{"formula": "Cu1 La1 Sn1", "sg": "#194", "xc": "HSE06+SOC", "undoped thermopower S at 300 K with relaxation time inversely proportional to the DOS [uV/K]": 4}
{"formula": "Cu2 Se5 Te2", "sg": "#12", "xc": "r²SCAN+SOC", "remark": "The undoped crystal's own electrons and holes change the coefficient by 10 μV/K or more up to 10²¹ per cm³ at 300 K, up to 10²¹ at 600 K and up to 10²¹ at 900 K, and the second set's often at heavier doping and lower temperature too. Those values hang on the overlap, and on giving electrons and holes the same relaxation time. r2SCAN can close a real gap", "undoped thermopower S at 300 K with relaxation time inversely proportional to the DOS [uV/K]": 5, "undoped thermopower S at 600 K with relaxation time inversely proportional to the DOS [uV/K]": 7, "undoped thermopower S at 900 K with relaxation time inversely proportional to the DOS [uV/K]": 2}
{"formula": "Yb4Mg4Fe3H22", "sg": "P-43m", "xc": "HSE06+SOC", "remark": "The holes are so heavy that they may hop rather than move in bands, which the calculation assumes", "undoped thermopower S at 900 K with relaxation time inversely proportional to the DOS [uV/K]": -683}
{"formula": "As1 B2 Ir5 Mg2", "sg": "#127", "xc": "r²SCAN+SOC", "remark": "The undoped crystal's own electrons and holes change the coefficient by 10 μV/K or more up to 10²¹ per cm³ at 300 K, up to 10²¹ at 600 K and up to 10²¹ at 900 K, and the second set's often at heavier doping and lower temperature too. Those values, of which some even have their sign reversed, hang on the overlap, and on giving electrons and holes the same relaxation time. r2SCAN can close a real gap", "undoped thermopower S at 900 K with relaxation time inversely proportional to the DOS [uV/K]": -9}
{"formula": "Ag2 In2 S5 Zn1", "sg": "#8", "xc": "HSE06+SOC", "undoped thermopower S at 600 K with relaxation time inversely proportional to the DOS [uV/K]": -1031}
{"formula": "Ca2 O1 Sc2 Si2", "sg": "#139", "xc": "HSE06+SOC", "undoped thermopower S at 300 K with relaxation time inversely proportional to the DOS [uV/K]": 49, "undoped thermopower S at 600 K with relaxation time inversely proportional to the DOS [uV/K]": 58, "undoped thermopower S at 900 K with relaxation time inversely proportional to the DOS [uV/K]": 53}
{"formula": "beta-mercury(II) sulfide", "xc": "HSE06+SOC", "undoped thermopower S at 300 K with relaxation time inversely proportional to the DOS [uV/K]": -541, "undoped thermopower S at 600 K with relaxation time inversely proportional to the DOS [uV/K]": -237, "undoped thermopower S at 900 K with relaxation time inversely proportional to the DOS [uV/K]": -149}
{"formula": "indium(II) sulfide", "sg": "#160", "xc": "r²SCAN+SOC", "undoped thermopower S at 600 K with relaxation time inversely proportional to the DOS [uV/K]": -994}
{"formula": "Cu1 Sb1 Se3 Sn1", "sg": "#11", "xc": "HSE06+SOC", "undoped thermopower S at 300 K with relaxation time inversely proportional to the DOS [uV/K]": -78}
{"formula": "As2 K2 Pt1", "sg": "#63", "xc": "r²SCAN+SOC", "remark": "The undoped crystal's own electrons and holes change the coefficient by 10 μV/K or more up to 10¹⁸ per cm³ at 300 K, up to 10²⁰ at 600 K and up to 10²⁰ at 900 K, and the second set's often at heavier doping and lower temperature too. Those values, of which some even have their sign reversed, hang on the gap, and on giving electrons and holes the same relaxation time. r2SCAN usually makes a gap too narrow", "undoped thermopower S at 300 K with relaxation time inversely proportional to the DOS [uV/K]": 246, "undoped thermopower S at 600 K with relaxation time inversely proportional to the DOS [uV/K]": 200}
{"formula": "Al4 Ga1 Sb5", "sg": "#44", "xc": "HSE06+SOC", "undoped thermopower S at 600 K with relaxation time inversely proportional to the DOS [uV/K]": 221}
{"formula": "Tl6TeO12", "sg": "R-3", "xc": "HSE06+SOC", "remark": "The holes are so heavy that they may hop rather than move in bands, which the calculation assumes", "undoped thermopower S at 600 K with relaxation time inversely proportional to the DOS [uV/K]": -577, "undoped thermopower S at 900 K with relaxation time inversely proportional to the DOS [uV/K]": -350}
{"formula": "Au2 Ba1 S4 Sn1", "sg": "#20", "xc": "HSE06+SOC", "undoped thermopower S at 600 K with relaxation time inversely proportional to the DOS [uV/K]": -328}
{"formula": "Ag1 Ge1 Li2", "sg": "#166", "xc": "HSE06+SOC", "undoped thermopower S at 600 K with relaxation time inversely proportional to the DOS [uV/K]": 5}
{"formula": "Ba1 S2 Sn1", "sg": "#14", "xc": "r²SCAN+SOC", "undoped thermopower S at 900 K with relaxation time inversely proportional to the DOS [uV/K]": -142}
{"formula": "Sb3SeS3", "sg": "P-1", "xc": "r²SCAN+SOC", "remark": "The undoped crystal's own electrons and holes change the coefficient by 10 μV/K or more up to 10²¹ per cm³ at 300 K, up to 10²¹ at 600 K and up to 10²¹ at 900 K, and the second set's often at heavier doping and lower temperature too. Those values, of which some even have their sign reversed, hang on the overlap, and on giving electrons and holes the same relaxation time. r2SCAN can close a real gap. HSE06 gives these bands no gap", "undoped thermopower S at 300 K with relaxation time inversely proportional to the DOS [uV/K]": -1}
{"formula": "Ag1 Al2 Cu1 O4", "sg": "#187", "xc": "r²SCAN+SOC", "remark": "The undoped crystal's own electrons and holes change the coefficient by 10 μV/K or more up to 10¹⁸ per cm³ at 900 K, and the second set's often at heavier doping and lower temperature too. Those values hang on the gap, and on giving electrons and holes the same relaxation time. r2SCAN usually makes a gap too narrow. HSE06 gives these bands a gap of 2.34 eV", "undoped thermopower S at 600 K with relaxation time inversely proportional to the DOS [uV/K]": -987}
{"formula": "antimonselite (antimony(III) selenide)", "xc": "HSE06+SOC", "undoped thermopower S at 600 K with relaxation time inversely proportional to the DOS [uV/K]": -878}
{"formula": "Ba1 Bi2 O1 Sr3", "sg": "#107", "xc": "HSE06+SOC", "undoped thermopower S at 300 K with relaxation time inversely proportional to the DOS [uV/K]": -368}
{"formula": "C₈H₆CdCl₂N₄", "sg": "#63", "xc": "r²SCAN+SOC", "undoped thermopower S at 900 K with relaxation time inversely proportional to the DOS [uV/K]": -751}
{"formula": "Ca3Ga5", "sg": "Cmcm", "xc": "r²SCAN+SOC", "remark": "The undoped crystal's own electrons and holes change the coefficient by 10 μV/K or more up to 10²¹ per cm³ at 300 K, up to 10²¹ at 600 K and up to 10²¹ at 900 K, and the second set's often at heavier doping and lower temperature too. Those values hang on the overlap, and on giving electrons and holes the same relaxation time. r2SCAN can close a real gap. HSE06 gives these bands no gap", "undoped thermopower S at 300 K with relaxation time inversely proportional to the DOS [uV/K]": 2, "undoped thermopower S at 600 K with relaxation time inversely proportional to the DOS [uV/K]": 5, "undoped thermopower S at 900 K with relaxation time inversely proportional to the DOS [uV/K]": 9}
{"formula": "C1 Rh3 Sc1", "sg": "#221", "xc": "r²SCAN+SOC", "remark": "The undoped crystal's own electrons and holes change the coefficient by 10 μV/K or more up to 10²¹ per cm³ at 300 K, up to 10²¹ at 600 K and up to 10²¹ at 900 K, and the second set's often at heavier doping and lower temperature too. Those values, of which some even have their sign reversed, hang on the overlap, and on giving electrons and holes the same relaxation time. r2SCAN can close a real gap. HSE06 gives these bands no gap", "undoped thermopower S at 300 K with relaxation time inversely proportional to the DOS [uV/K]": 65, "undoped thermopower S at 600 K with relaxation time inversely proportional to the DOS [uV/K]": 22, "undoped thermopower S at 900 K with relaxation time inversely proportional to the DOS [uV/K]": 2}
{"formula": "ZnBeTe2", "sg": "Pmn21", "xc": "r²SCAN+SOC", "undoped thermopower S at 900 K with relaxation time inversely proportional to the DOS [uV/K]": 220}
{"formula": "CdC₆O₄Cl₂·3H₂O", "sg": "#15", "xc": "r²SCAN+SOC", "remark": "The undoped crystal's own electrons and holes change the coefficient by 10 μV/K or more up to 10¹⁸ per cm³ at 900 K, and the second set's often at heavier doping and lower temperature too. Those values hang on the gap, and on giving electrons and holes the same relaxation time. r2SCAN usually makes a gap too narrow. HSE06 gives these bands a gap of 2.11 eV; The holes are so heavy that they may hop rather than move in bands, which the calculation assumes", "undoped thermopower S at 600 K with relaxation time inversely proportional to the DOS [uV/K]": 414}
{"formula": "As3 Cu1 O8", "sg": "#12", "xc": "HSE06+SOC", "undoped thermopower S at 600 K with relaxation time inversely proportional to the DOS [uV/K]": -787, "undoped thermopower S at 900 K with relaxation time inversely proportional to the DOS [uV/K]": -525}
{"formula": "Cu1 Ge4 Hf2", "sg": "#63", "xc": "r²SCAN+SOC", "remark": "The undoped crystal's own electrons and holes change the coefficient by 10 μV/K or more up to 10²¹ per cm³ at 300 K, up to 10²¹ at 600 K and up to 10²¹ at 900 K, and the second set's often at heavier doping and lower temperature too. Those values hang on the overlap, and on giving electrons and holes the same relaxation time", "undoped thermopower S at 300 K with relaxation time inversely proportional to the DOS [uV/K]": -13, "undoped thermopower S at 600 K with relaxation time inversely proportional to the DOS [uV/K]": -18, "undoped thermopower S at 900 K with relaxation time inversely proportional to the DOS [uV/K]": -19}
{"formula": "S3 Tl2 Zr1", "sg": "#11", "xc": "HSE06+SOC", "undoped thermopower S at 600 K with relaxation time inversely proportional to the DOS [uV/K]": 845}
{"formula": "S1 Sr5 Te4", "sg": "#139", "xc": "HSE06+SOC", "undoped thermopower S at 900 K with relaxation time inversely proportional to the DOS [uV/K]": -158}
{"formula": "B2 Be1 Mg2 Rh5", "sg": "#127", "xc": "r²SCAN+SOC", "remark": "The undoped crystal's own electrons and holes change the coefficient by 10 μV/K or more up to 10²¹ per cm³ at 300 K, up to 10²¹ at 600 K and up to 10²¹ at 900 K, and the second set's often at heavier doping and lower temperature too. Those values hang on the overlap, and on giving electrons and holes the same relaxation time. r2SCAN can close a real gap", "undoped thermopower S at 300 K with relaxation time inversely proportional to the DOS [uV/K]": -1}
{"formula": "Ag1 Rh1 S2", "sg": "#11", "xc": "HSE06+SOC", "undoped thermopower S at 900 K with relaxation time inversely proportional to the DOS [uV/K]": -899}
{"formula": "Ba1 Pd2 S4", "sg": "#11", "xc": "HSE06+SOC", "undoped thermopower S at 900 K with relaxation time inversely proportional to the DOS [uV/K]": -941}
{"formula": "Sr2Ca3Sb4", "sg": "P21/c", "xc": "r²SCAN+SOC", "remark": "The undoped crystal's own electrons and holes change the coefficient by 10 μV/K or more up to 10¹⁸ per cm³ at 300 K, up to 10²⁰ at 600 K and up to 10²⁰ at 900 K, and the second set's often at heavier doping and lower temperature too. Those values, of which some even have their sign reversed, hang on the gap, and on giving electrons and holes the same relaxation time. r2SCAN usually makes a gap too narrow. HSE06 gives these bands a gap of 0.52 eV", "undoped thermopower S at 900 K with relaxation time inversely proportional to the DOS [uV/K]": -21}